r2SCAN+D3(BJ) run on MoS3SeTa (space group P3m1), phosphorus on the sulfur site (site 1 of 3), 1-in-12 replacement finished: a-axis length = 3.287 Å, lattice constant c = 12.38 Å, mean dopant-site bond length (CN = 3) = 2.441 Å, ΔV/V (per-atom volumes) = 0.127 %
PBE+D3(BJ) run on CGe2O2 (space group I-4m2), two-dimensional crystal, 5L finished: electron affinity (EA) = 5.98 eV
PBEsol run on CdSnTe2 (11-20) (space group R-3m), 8.7-Å-thick slab finished: ionisation energy = 4.43 eV
rev-vdW-DF2 run on ordered BeBr1.5Cl0.5 (space group Cm) finished: hole effective mass (harmonic mean over directions) = 2.968 m_e, Voigt–Reuss–Hill shear modulus = 7.37 GPa, modulus of elasticity (Hill average) = 18.40 GPa, highest zone-center phonon frequency of the computed cell = 613.3 cm-1, energy relative to the composition-weighted average of BeBr2 and BeCl2 in their Ibam forms = 2.809 meV atom⁻¹, polycrystalline Poisson's ratio ν (Hill average) = 0.249
MACE-MPA-0 (machine-learned potential) run on CoCuSi2 (010) (space group Pmc2_1), 11.3-Å-thick slab finished: E_surf = 1.43 J/m2
PBE run on ordered Ge0.5Si0.5O2 (001) (space group P2_1), 14.3-Å-thick slab finished: mean nearest-neighbour (NN) spacing = 1.654 Å, film thickness t from the outermost nuclear positions = 13.93 Å, shortest interatomic distance = 1.623 Å
PBE run on ordered Sc0.6In0.4N, (100) slab, around 9 Å thick, {211} surface in the parent cubic setting, substitutional Ga on the outermost Sc sites finished: electron affinity (EA) = 4.49 eV
r2SCAN+rVV10 run on PtS2 (platinum(IV) sulfide) (space group P-3m1), two-dimensional crystal, 1-layer slab (remark: doubtful: it includes the strain energy of another functional's geometry) finished: cleavage energy E_cl = 0.28 J/m2
PBE run on Al5N6Sc (space group Cm), neutral nitrogen vacancy defect (site 1 of 6), periodic cell with 36 atoms finished: net magnetic moment of the simulation cell (spin only) = 1 μB, largest on-site spin moment = 0.305 μB
PBEsol run on Al3Ga2InNP5 (space group Cm) finished: energy relative to the composition-weighted average of InGa2Al3P6 and InGa2Al3N6 in their P1 forms = 95.55 meV atom⁻¹
SevenNet-0 (machine-learned potential) run on ordered Al0.5In1.5CO (space group P3m1) (remark: doubtful: the cell and its end members may not have kept one structure) finished: energy relative to the composition-weighted average of In2CO and Al2CO in their P3m1 forms = 110.2 meV atom⁻¹
rVV10 run on BiSbSnTe4 (space group C2/m), neutral bismuth vacancy defect, 42-atom host supercell, chemical potentials taken from the elemental phases (remark: doubtful) finished: formation energy = 1.92 eV
PBEsol run on 2H-elemental silver, magnesium substitutional, 1-in-36 replacement finished: a-axis length = 2.864 Å, lattice constant c = 4.709 Å, mean dopant-site bond length (CN = 12) = 2.868 Å, ΔV/V (per-atom volumes) = 0.114 %
PW91 run on IrO4Ta (space group Pmn2_1) finished: average DOS within approximately ±0.4 eV of the Fermi level = 0.331 states/eV per atom
PBEsol run on ordered InP0.5Sb0.5 (11-20) (space group P3m1), 6.6-Å-thick slab finished: ionisation energy = 5.04 eV
PBE run on Ge2NiRu (space group P2_1) finished: lowest ω_opt(Γ) (< 0 if imaginary) = 103.3 cm-1
r2SCAN run on calcium acetylide-II (010) (space group C2/c), 4.1-Å-thick slab finished: E_surf = 0.86 J/m2
optB88-vdW run on Te4Ti5 (001) (space group I4/m), 7.4-Å-thick slab (remark: doubtful: it includes the strain energy of another functional's geometry) finished: E_surf = 1.18 J/m2
PBE run on ordered InAl0.5Ga0.5O3 (space group R3) (remark: doubtful) finished: hole effective mass (harmonic mean over directions) = 1.903 m_e
LAK run on SnGe2SeTe2 (space group P3m1), B substituting for Ge (next to 6 Te), 12.5% B finished: net magnetic moment of the simulation cell (spin only) = 1 μB, largest on-site spin moment = 0.291 μB
PBE run on SrFe2As2 (Sr-122) (space group I4/mmm), tin on the arsenic site, x_Sn = 10% (remark: doubtful) finished: a-axis length = 4.033 Å, lattice constant c = 11.36 Å, mean dopant-site bond length (CN = 4) = 2.504 Å, ΔV/V (per-atom volumes) = 1.048 %
PBE+D3(BJ) run on TiSnSe4 (space group P-3m1) finished: average DOS within approximately ±0.4 eV of the Fermi level = 0.284 states/eV per atom
PET-OMAD-S (machine-learned potential) run on C2N6Nb5Ta2W (space group I4mm) (remark: doubtful: the cell and its end members may not have kept one structure) finished: energy relative to the composition-weighted average of TaNb3CN3 and TaW3CN3 in their P4mm forms = 31.19 meV atom⁻¹
PBEsol run on BInPSb (11-20) (space group P3m1), 5.8-Å-thick slab finished: ionisation energy = 4.89 eV
PBE run on Au3NbSSe3 (space group R3m), molybdenum on the niobium site, 1-in-4 replacement finished: a-axis length = 8.516 Å, lattice constant c = 10.76 Å, mean dopant-site bond length (CN = 4) = 2.440 Å, ΔV/V (per-atom volumes) = 0.131 %
PBEsol run on ordered Zr0.5Ti0.5N (space group R-3m), neutral zirconium-on-titanium antisite defect, periodic cell with 28 atoms finished: average DOS within approximately ±0.4 eV of the Fermi level = 0.378 states/eV per atom
PBEsol run on ordered Mg0.25Cd0.75S0.5Se0.5 (010) (space group Cm), 6.3-Å-thick slab finished: E_surf = 0.44 J/m2
HSE06 run on trigonal selenium, antimony substitutional, 1-in-27 doping, with +1.6% equibiaxial strain parallel to (0001) finished: largest on-site spin moment = 0.036 μB
LDA run on ZnS (space group P3m1), In substituting for Zn, 1 in 18 finished: calculated largest energy gap near the Fermi level = 1.427 eV, calculated energy gap between occupied and unoccupied states = 0.000 eV; vs experiment: undoped ZnS (phase not stated): band gap 3.68 eV (300 K, direct)
PBEsol run on Fe (iron), (110) slab, ca. 14 Å thick, outermost iron exchanged for nickel finished: calculated bandgap = 0.00 eV
PBE run on ordered Al0.5In1.5NP (space group Cm) finished: average bond length from In to its 2 closest atoms = 2.244 Å, average bond length from Al to its 2 closest atoms = 1.949 Å
PBE run on CdCl8Li6 (space group Fm-3m) (remark: doubtful) finished: hole effective mass (harmonic mean over directions) = 1.516 m_e